DFT results

Compound & Symmetry & Case & Theory & Remark & Result \\
\hline
Sr3CaSiGeO8 & C2 & - & DFT (PBEsol) & - & bulk modulus B 88 GPa \\
KSiH3 & P21/m & - & DFT (PBEsol) & - & static k value 7.6 \\
1T-PdTe2 & - & -0.75% uniaxial strain along [0001] & DFT-LDA & - & lowest optical phonon frequency at Γ (imaginary shown as negative) 84.77 cm-1 \\
In3GaAs2Sb2 & Pmm2, No. 25 & - & r2SCAN meta-GGA & without LO-TO splitting & ω_max(Γ) 223 cm-1 \\
Ta3Pd2 intermetallic & I4/mmm, No. 139 & - & BEEF-vdW & - & electronic density of states near the Fermi level (within about 0.4 eV) 0.753 states/eV per atom \\
Nb2Si3C5 & R3m, No. 160 & - & rev-vdW-DF2 & - & electronic density of states near the Fermi level (within about 0.2 eV) 0.430 states/eV per atom \\
orthorhombic InVO4 & - & +1.5% biaxial strain in the (100) plane, other dimensions held & PET-MAD-S 1.6+D3(BJ) (machine-learned potential) & - & E_strain 3.084 meV atom⁻¹; half-trace of the in-plane stress tensor (compression negative) 2.416 GPa \\
Co2Si (cobalt silicide) & Fm-3m, No. 225 & -2% biaxial strain in the (001) plane & r2SCAN+rVV10 & - & electronic density of states near the Fermi level (within about 0.2 eV) 1.178 states/eV per atom; average electron speed at the Fermi level 3.323 10⁵ m/s; spin polarisation near the Fermi level -55.35 %; maximum local spin moment 0.447 μB; E_strain 8.372 meV atom⁻¹; half-trace of the in-plane stress tensor (compression negative) -5.976 GPa \\
MnTlAl2 & I4/mmm & - & LAK & not the ground state & electronic density of states near the Fermi level (within about 0.2 eV) 0.454 states/eV per atom; average electron speed at the Fermi level 8.183 10⁵ m/s; spin polarisation near the Fermi level -22.39 %; maximum local spin moment 3.808 μB \\
BaMgGa & P4/nmm & on the lattice of BaMgSi & r2SCAN meta-GGA & - & phonon-limited basal-plane resistivity at 300 K 42.63 μΩ·cm; e-ph resistivity at 300 K (I ∥ c) 627.2 μΩ·cm; electron-phonon coupling strength λ 0.599; mean free path of electrons at 300 K 3.492 nm \\
LaNiRuGe2 & I-4m2 & - & r2SCAN meta-GGA & - & ΔEf -0.68 eV/atom \\
GeCd2Zn3O6 & R3, No. 146 & - & DFT-LDA & - & calculated lowest direct bandgap 1.599 eV \\
NbZr5C6 (niobium zirconium carbide) & P-3m1, No. 164 & on the lattice of NbTi5C6 & DFT (PBEsol) & without LO-TO splitting & ω_max(Γ) 835 cm-1 \\
Ti2NiAg intermetallic & P4/mmm, No. 123 & on the lattice of Sc2NiAg & PBEsol+SOC & - & calculated bandgap 0.00 eV \\
YScF6 & Fm-3m & on the lattice of YGaF6 & HSE06 hybrid DFT & - & calculated lowest direct bandgap 9.809 eV \\
Ag3TiF7 (silver titanium fluoride) & Cm, No. 8 & - & DFT (PBEsol) & - & lowest optical phonon frequency at Γ (imaginary shown as negative) 31.93 cm-1; average high-frequency dielectric constant 3.810; zero-frequency electronic refractive index (directional average) 1.952 \\
K2BaO2 (potassium barium oxide) & P-3m1, No. 164 & - & MACE-MPA-0 (machine-learned potential) & - & G_VRH 15.73 GPa; VRH-averaged elastic modulus E 39.89 GPa; C11 66.12 GPa; C12 24.87 GPa; C13 21.11 GPa; C33 25.48 GPa \\
KNaSe6At2 & R3, No. 146 & - & DFT-LDA & doubtful: it includes the strain energy of another functional's geometry & ΔEf -0.20 eV/atom \\
CsNaMoCl6 (cesium sodium molybdenum chloride) & P312, No. 149 & - & DFT (PBEsol) & - & bulk modulus B 12 GPa \\
NiCoO2 (nickel cobalt oxide) & R-3m, No. 166 & +3.6% biaxial strain in the (0001) plane, other dimensions held & rigid-ion Morse (force field) & - & E_strain 14.75 meV atom⁻¹; half-trace of the in-plane stress tensor (compression negative) 4.547 GPa \\
Hf2Si (hafnium silicide) & I4/mcm, No. 140 & - & HSE06 hybrid DFT & - & volume per atom 18.7 Å3/atom \\
Ta3Mo5 intermetallic & Cmmm, No. 65 & - & DFT-LDA & - & electronic density of states near the Fermi level (within about 0.2 eV) 0.525 states/eV per atom \\
Ta3WCo2 & Fmm2 & +0.75% biaxial strain in the (001) plane & MACE-MPA-0 (machine-learned potential) & - & E_strain 1.619 meV atom⁻¹; half-trace of the in-plane stress tensor (compression negative) 2.282 GPa \\
NiAu2Zn & P4/mmm & - & vdW-DF-C09 & - & volume per atom 14.6 Å3/atom \\